DFT results

HfZr2SiO8 in I-4, +4.5% shear strain between [001] and [100] by PBE (remark: doubtful) => mean electron mass 2.85 m_e
ordered Ge0.5Si0.5O2 in Cmmm, +1% uniaxial strain along [100] by r²SCAN => mean electron mass 0.36 m_e
Si2GeO6 in C2, +2.4% biaxial strain in the (001) plane by PBE => mean electron mass 0.54 m_e
HfSi5N8 in R-3m by PBEsol => mean electron mass 0.45 m_e